- iron boride (FeB4) (Pnnm), [010] axis strained by +3%, remaining dimensions unchanged: OFR2 density of states within about 0.2 eV of the Fermi energy 0.353 states/eV per atom, total energy per atom referenced to zero strain 14.16 meV atom⁻¹, axial stress under uniaxial loading (tensile positive) 20.95 GPa
- ordered MgCo5As1.5P0.5 (C2): HSEsol net magnetization 0.89 μ_B/atom